Calculated properties

| Crystal | System | Method | Remark | QCC C_Q for In-115 [MHz] | Asymmetry ηQ of the quadrupole coupling tensor |
|---|---|---|---|---|---|
| InGaZnO4 in the amorphous state | In atom (bonded to 5 O; to 6 O without the defect; 2.36 Å from the defect) at an O vacancy holding one H (charge +1; as H on metal; the missing O was bonded to 3 In and 1 Zn; nearest metals In at 2.1 Å, In at 2.3 Å, In at 2.4 Å, Zn at 2.4 Å and Zn at 3.0 Å) | r²SCAN | such values missed their lab check, which had only other elements; a learned potential made the glass | -136 | 0.82 |